Simulation summary

When an O atom (bonded to 1 In, 2 Ga and 1 Zn at 1.88 to 2.29 Å) in am-InGaZnO₄ (defect-free quenched configuration #7) is calculated with HSE06 on r2SCAN geometries (remark: such values missed their lab check; a learned potential made the glass), the ¹⁷O quadrupole coupling constant (C_Q) is -3.15 MHz.